{"formula": "otherwise unpassivated Ge(001)-(2×1)", "case": "reaction H* + H* → H2(g) (recombinative desorption) at neighbouring atoms of two dimers in one row (Ge-H and Si-H), 2.56 nm² cell", "xc": "transition-state theory on RPBE//r²SCAN+rVV10", "remark": "r2SCAN+rVV10 missed its lab check on barriers", "log10 of the rate constant of crossing the barrier in s⁻¹ (300 °C)": 0.4, "log10 of the rate constant of crossing the barrier in s⁻¹ (400 °C)": 2.3, "log10 of the rate constant of crossing the barrier in s⁻¹ (500 °C)": 3.7}
{"formula": "amorphous gallium-zinc oxide (1:1 Ga:Zn)", "case": "Ga atom (neighbours O at 1.83, 1.83 and 1.86 Å; nearest metal Ga at 2.83 Å; 4.89 Å from the defect) with the most spin in its sphere at an O vacancy holding one H (charge 0; as H on metal; the missing O was bonded to 2 Ga and 1 Zn; nearest metals Zn at 1.9 Å, Ga at 1.9 Å, Ga at 2.3 Å, Zn at 3.3 Å and Ga at 3.3 Å)", "xc": "HSE06 on r²SCAN geometries", "remark": "a learned potential made the glass; this form is never the stable one in HSE06", "net s spin on the atom (in its PAW sphere) [electrons]": 0.056, "net p spin on the atom (in its PAW sphere) [electrons]": 0.096, "net d spin on the atom (in its PAW sphere) [electrons]": 0.014}
{"formula": "amorphous oxide with a metal composition of In:Ga:Zn = 3:1:1", "case": "O atom (neighbours In at 2.01 Å (which has 5 O), In at 2.07 Å (5 O), In at 2.08 Å (6 O); 2.83 Å from the defect) at an O vacancy (charge 0; the missing O was bonded to 3 In; nearest metals In at 1.7 Å, In at 1.8 Å, In at 2.2 Å, In at 3.2 Å and Ga at 3.6 Å)", "xc": "LAK ΔSCF on r²SCAN geometries", "remark": "not checked against measurements; a learned potential made the glass", "core-level O 1s binding-energy shift (relative to its element's mean in the defect-free film) [eV]": -0.44}
{"formula": "Pca2_1 HfO2 (011) slab in vacuum (8 cation layers)", "case": "polar axis c, with 2 H2O taken up on each face and 1 × (H⁺ taken off on the positive face and H⁺ added on the negative face) per 37 Å² cell", "xc": "r²SCAN+rVV10", "remark": "not checked against measurements", "mean bond length of O bound to 3 cations (at the polarization's negative face) [Å]": 2.08, "mean Bader charge of O bound to 3 cations (at the polarization's negative face) [e]": -1.29, "mean bond length of OH bound to 1 cation (at the polarization's negative face) [Å]": 2.07, "mean Bader charge of OH bound to 1 cation (at the polarization's negative face) [e]": -0.69, "mean bond length of OH bound to 2 cations (at the polarization's negative face) [Å]": 2.23, "mean Bader charge of OH bound to 2 cations (at the polarization's negative face) [e]": -0.72}
{"formula": "single interstitial Rh atom in a-NbN", "case": "relaxed from the largest voids, mean over sites", "xc": "RPBE on r²SCAN geometries", "remark": "not checked against measurements; a learned potential made the glass; the glass settled further at some sites", "solution energy (against bulk Rh) [eV]": 0.33}
{"formula": "reaction 4 Zn(C2H5)2(g) + MoBr4(g) → Mo(s) + 4 Zn(C2H5)Br(g) + 4 C2H4(g) + 2 H2(g)", "xc": "ωB97M-V with measured sublimation enthalpies", "remark": "this method missed its lab check", "reaction enthalpy at 298 K [eV]": -1.89}
{"formula": "wurtzite GaN", "sg": "P6_3mc", "case": "In at the Ga position adjacent to a N vacancy defect (In(Ga)–Vac(N)), net spin 0 μB at charge +3 and 1 μB at charge +2", "xc": "r2SCAN", "remark": "one charge would lose its carrier to a band; from an extrapolated curve; such barriers missed their lab check, and real ones can be far lower", "classical capture barrier from the configuration-coordinate curves (electron capture at charge +3) [eV]": 1.18, "Marcus capture barrier (electron capture at charge +3) [eV]": 1.71, "Marcus capture barrier (hole capture at charge +2) [eV]": 0.53}
{"formula": "diamond cubic Si", "sg": "Fd-3m", "case": "Ag on Si's site next to interstitial H, net spin 1 μB at charge -1 and 0 μB at charge -2", "xc": "r2SCAN", "remark": "one charge would lose its carrier to a band; this level is far from its measurements; this method missed its lab check", "transition level above valence band (-1/-2) [eV]": 0.93, "transition level below conduction band (-1/-2) [eV]": -0.16}
{"formula": "AlNi", "sg": "Pm-3m", "case": "cleavage along the (100) plane, cut between atomic planes 1.43 Å apart, with Ni outermost on one side and Al on the other", "xc": "r2SCAN", "remark": "r2SCAN probably overstates the clean faces' magnetism", "rigid separation energy (at a rigid opening of 1.05 Å) [J/m²]": 2.494, "rigid separation energy (at a rigid opening of 1.4 Å) [J/m²]": 3.346, "rigid separation energy (at a rigid opening of 1.9 Å) [J/m²]": 4.226, "rigid separation energy (at a rigid opening of 2.6 Å) [J/m²]": 4.906, "rigid separation energy (at a rigid opening of 3.6 Å) [J/m²]": 5.249, "rigid separation energy (rigidly separated, far apart) [J/m²]": 5.359}
{"formula": "gas-phase dissociative ionization e⁻ + NiH(acac) → NiH⁺ + acac + 2 e⁻", "case": "acac: acetylacetonato", "xc": "B2GP-PLYP-D3(BJ)//ωB97X-D3(BJ)", "remark": "not checked against measurements", "thermochemical threshold energy at 0 K [eV]": 12.17}
{"formula": "gas-phase ion-pair dissociation e⁻ + SiI3 → SiI2⁺ + I⁻ + e⁻", "xc": "CCSD(T)//ωB97X-D3(BJ)", "remark": "not checked against measurements", "thermochemical threshold energy at 0 K [eV]": 7.20}
{"formula": "hydroxylated α-Al2O3(0001) (15.3 bridging OH/nm²)", "case": "Zn atom (in C2H5Zn; bonded to C, and to 3 O of the surface) of the adsorbed product of the step O-H* + ZnEt2 → O-ZnEt* + C2H6, coverage 0.73 per nm²", "xc": "r²SCAN ΔSCF on r²SCAN+rVV10 geometries", "remark": "its lab check passed, but had no case like this; its calibration, in a metal, may not carry over; the product may have lower forms", "core-level Zn 2p3/2 binding energy (from the vacuum level of the adsorbate-free surface, calibrated to one measured line) [eV]": 1025.62}
{"formula": "an isolated pair of neutral As and Se atoms", "case": "lowest electronic state found, the interaction energy over the bare nuclei's repulsion", "xc": "scalar-relativistic r²SCAN", "remark": "not checked against measurements", "screening function (0.25 Å apart)": 0.176, "screening function (0.3 Å apart)": 0.136, "screening function (0.35 Å apart)": 0.106, "screening function (0.4 Å apart)": 0.0845, "screening function (0.45 Å apart)": 0.0680, "screening function (0.5 Å apart)": 0.0550}
{"formula": "gas-phase reaction Y(MeCp)3 + NH3 → Y(MeCp)2(NH2) + MeCpH", "xc": "PBE0-D3(BJ)", "remark": "not checked against measurements", "reaction enthalpy at 298 K [kJ/mol]": 80.8, "reaction entropy at 298 K and 1 bar [J/(mol K)]": 48}
{"formula": "ZnGaInO4", "sg": "P2/m", "case": "vanadium at the Ga position, with its cations ordered, net spin 1 μB at charge +1 and 2 μB at charge 0", "xc": "HISS", "mass-weighted displacement ΔQ between the charge states (+1/0) [amu^½ Å]": 2.99, "largest displacement of an atom between the charge states (+1/0) [Å]": 0.30}
{"formula": "amorphous oxide with a metal composition of In:Ga:Zn = 2:1:2", "case": "Ga atom (with a share of the trapped electrons; neighbours O at 1.88, 1.90 and 1.96 Å; nearest metal In at 2.73 Å; 1.24 Å from the defect) at an O vacancy (charge 0; the missing O was bonded to 1 In and 2 Ga; nearest metals Ga at 1.2 Å, In at 1.9 Å, Ga at 2.1 Å, Ga at 3.3 Å and Zn at 3.4 Å)", "xc": "LAK ΔSCF on r²SCAN geometries", "remark": "not checked against measurements; a learned potential made the glass; it may ionize in a larger cell", "core-level Ga 2p binding-energy shift (relative to its element's mean in the defect-free film) [eV]": -0.96}
{"formula": "LaCl2⁻ formation through loss of neutral SiH3 in DEA to gaseous La(SiH3)Cl2", "xc": "r²SCAN-D4//ωB97X-D3(BJ)", "remark": "not checked against measurements", "thermochemical threshold energy at 0 K [eV]": 1.00}
{"formula": "amorphous In-Ga-Zn oxide (In:Ga:Zn = 2:3:1)", "case": "O atom (bonded to 2 Ga and 1 Zn; 3.14 Å from the defect) at interstitial H (charge +1; as a hydroxyl; nearest metals Ga at 2.4 Å, Ga at 2.7 Å, In at 2.7 Å, Zn at 2.8 Å and Ga at 2.9 Å)", "xc": "r2SCAN", "remark": "not checked against measurements; a learned potential made the glass; without the cell's charged background, about 0.2 eV higher per unit of positive charge; with the core hole its sign may differ", "initial-state O 1s binding-energy shift (relative to its element's mean in the defect-free film) [eV]": -0.30, "initial-state O 1s binding-energy shift (relative to the same atom without the defect) [eV]": 0.26}
{"formula": "amorphous oxide with a metal composition of In:Ga:Zn = 10:1:1", "case": "O atom (bonded to 4 In; 2.63 Å from the defect) at interstitial H (charge -1; as H on metal; nearest metals In at 1.9 Å, In at 2.2 Å, In at 2.6 Å, In at 3.2 Å and In at 3.3 Å)", "xc": "r2SCAN", "remark": "such values missed their lab check; a learned potential made the glass; usually not the lowest form at this charge", "quadrupole coupling C_Q of ¹⁷O [MHz]": -2.95, "field-gradient asymmetry η": 0.68}
{"formula": "amorphous oxide with a metal composition of In:Ga:Zn = 2:1:1", "case": "Ga atom (neighbours O at 1.84, 1.86 and 1.95 Å; nearest metal Zn at 2.83 Å; 1.81 Å from the defect) with the most spin in its sphere at an O vacancy (charge +1; the missing O was bonded to 1 Ga and 2 Zn; nearest metals Ga at 1.8 Å, Zn at 2.0 Å, Zn at 2.8 Å, Zn at 3.0 Å and Zn at 3.3 Å)", "xc": "r2SCAN", "remark": "not checked against measurements; a learned potential made the glass; this method's Ga and In couplings were 30 to 70% too small in two measured radicals; the isotropic part lacks core polarization; this form is never the stable one in HSE06", "isotropic ⁶⁹Ga hyperfine coupling [MHz]": 2224, "principal ⁶⁹Ga hyperfine value (smallest in size) [MHz]": 2147, "principal ⁶⁹Ga hyperfine value (middle in size) [MHz]": 2149, "principal ⁶⁹Ga hyperfine value (largest in size) [MHz]": 2376}
{"formula": "AlTa2C MAX phase", "sg": "P6_3/mmc", "case": "(0001) top surface, current along [11-20], single crystal with fully diffuse surfaces", "xc": "r²SCAN + a Boltzmann size-effect model", "remark": "not checked against measurements; its bulk resistivity comes from a calculation that missed its lab check", "thin-film resistivity at 295 K (5 nm thick) [μΩ cm]": 13.9, "thin-film resistivity at 295 K (10 nm thick) [μΩ cm]": 11.8, "thin-film resistivity at 295 K (20 nm thick) [μΩ cm]": 10.7}
{"formula": "SiOCH, modeled as methylated amorphous SiO2 with 2.8 Si-CH3 and 1.4 OH per nm²", "case": "reaction [C2H3O2]* + Ru(cymene)(chd) → [C2H3O2]Ru(cymene)* + chd (Ru(cymene)(chd) = (1,3-cyclohexadiene)(p-cymene)ruthenium) at a full inhibitor layer of acetic acid (bound by AcOH + OH* → C2H3O2* + H2O; 0.7 per nm²), 1.45 nm² cell, gas at 10 Pa", "xc": "transition-state theory on ωB97M-V//r²SCAN+rVV10", "remark": "not checked against measurements; from a constrained structure, not a true saddle; one patch of a glass that a learned potential made; the constraint may raise the top; the slab may have a lower form; the true top may be higher; with estimated vibrations", "log10 of the net rate per site in s⁻¹, ignoring competing reactions (150 °C)": -35.4, "log10 of the net rate per site in s⁻¹, ignoring competing reactions (250 °C)": -29.3, "log10 of the net rate per site in s⁻¹, ignoring competing reactions (350 °C)": -25.1}
{"formula": "amorphous oxide with a metal composition of In:Ga:Zn = 1:4:1", "case": "Ga atom (bonded to 4 O; 2.84 Å from the defect) at an O vacancy holding one H (charge +1; as H on metal; the missing O was bonded to 3 Ga; nearest metals Ga at 1.8 Å, Ga at 2.0 Å, Ga at 2.1 Å, Ga at 2.8 Å and Ga at 3.4 Å)", "xc": "r2SCAN", "remark": "not checked against measurements; a learned potential made the glass; without the cell's charged background, about 0.2 eV higher per unit of positive charge; with the core hole its sign may differ", "initial-state Ga 1s binding-energy shift (relative to its element's mean in the defect-free film) [eV]": -0.19, "initial-state Ga 1s binding-energy shift (relative to the same atom without the defect) [eV]": 0.16}
{"formula": "polar orthorhombic (Pca21) ZrO2 with Ge on 6.25% of the cation sites", "case": "(001) film at -2% biaxial strain, one quasi-random Zr30Ge2O64 cell, single domain, axis 1 the long one and 3 along the polarization as counted from fluorite", "xc": "LDA", "remark": "not checked against measurements", "piezoelectric constant e33 [C/m²]": -1.47, "piezoelectric constant e31 [C/m²]": -0.96, "piezoelectric constant e32 [C/m²]": -2.23, "piezoelectric constant e15 [C/m²]": -0.05, "piezoelectric constant e24 [C/m²]": 1.02}
{"formula": "Cu substituting for Sc at the coincidence interface of Al3Sc(111) with N-terminated TiN(111)", "case": "one solute atom per 0.87 nm², matched at 1:4 surface cells, rotated by 0°, TiN strained by -3.4% and -3.4%", "xc": "PBEsol", "remark": "not checked against measurements; an idealized interface, with no sites tried inside the TiN", "segregation energy from a substitutional site in bulk Al3Sc (negative if bound) (most stable site) [eV]": -0.44}
{"formula": "bare W(110)", "case": "Mo(CO)6 adsorbed on a full inhibitor layer of pyridine (bound by pyridine → C5H4N* + ½ H2; 4.7 per nm²), less one molecule per cell,, 1.48 nm² cell", "xc": "transition-state theory on optB88-vdW//r²SCAN+rVV10", "remark": "not checked against measurements; with estimated vibrations", "Arrhenius activation energy of molecular desorption (250 °C) [eV]": 0.70, "log10 of the rate constant of molecular desorption in s⁻¹ (150 °C)": 8.1, "log10 of the rate constant of molecular desorption in s⁻¹ (250 °C)": 9.7, "log10 of the rate constant of molecular desorption in s⁻¹ (350 °C)": 10.8}
{"formula": "dissociative electron ionisation of isolated Rh(PH3) (products: Rh⁺, PH3, 2 e⁻)", "xc": "ωB97M-V//ωB97X-D3(BJ)", "remark": "not checked against measurements; an atom's spin-orbit lowering may be too small", "thermochemical threshold energy at 0 K [eV]": 9.01}
{"formula": "bare Ru(0001)", "case": "tetrakis(dimethylamido)hafnium adsorbed on a full inhibitor layer of HCOOH (bound by HCOOH → CHO2* + ½ H2; 7.6 per nm²), less one molecule per cell,, 1.57 nm² cell, gas at 10 Pa", "xc": "transition-state theory on optB88-vdW//r²SCAN+rVV10", "remark": "not checked against measurements; with estimated vibrations", "log10 of the equilibrium fractional coverage by the intact molecule, ignoring reactions (250 °C)": -5.6}
{"formula": "Pt atom occupying an Ta site in amorphous Ta2N", "case": "mean over sites", "xc": "PBEsol on r²SCAN geometries", "remark": "not checked against measurements; a learned potential made the glass; some hops differ from the host atom's; only 1 site gave a value; sites were chosen for an easy hop of the host's atom", "binding energy to a neighbouring Ta vacancy (positive if they attract) [eV]": 0.10, "activation energy of the vacancy hop relative to Ta's own (barrier difference less binding) [eV]": -0.24}
{"formula": "gas-phase DEA reaction ZrF(NH2) + e⁻ → Zr(NH2) + F⁻", "xc": "r²SCAN-D4//ωB97X-D3(BJ)", "remark": "not checked against measurements; a ground state's spin is unsure", "thermochemical threshold energy at 0 K [eV]": 3.58}
{"formula": "gaseous CH3CF2", "case": "name: 1,1-difluoroethyl radical", "xc": "ωB97M-V without VV10//ωB97X-D3(BJ)", "dipole moment [D]": 2.03}
{"formula": "clean (111) surface of copper in comparison with amorphous SiO2 bearing 4.1 OH per square nanometer", "case": "initial uptake of dichlorobis(cyclopentadienyl)hafnium after the inhibitor (dimethylamino)trimethylsilane (100 Pa; a full layer wherever it stays), precursor at 10 Pa", "xc": "transition-state theory on r²SCAN+rVV10 (no better than guessing on published processes)", "remark": "this method missed its lab check on sticking probabilities; first steps on ideal surfaces, not a film's selectivity; one patch of a glass that a learned potential made; the limits are for a further step that takes 1 s or no time; the reference surface relaxed to a lower form; the slab has a lower form; this approach missed its lab check on selectivity; uptake on Cu(111) may be too high; uptake on SiO2 may be too high", "lower limit of log10 of the uptake rate on Cu(111) over that on SiO2 (150 °C)": 29.7, "lower limit of log10 of the uptake rate on Cu(111) over that on SiO2 (250 °C)": 22.6, "upper limit of log10 of the uptake rate on Cu(111) over that on SiO2 (150 °C)": 32.9, "upper limit of log10 of the uptake rate on Cu(111) over that on SiO2 (250 °C)": 27.9}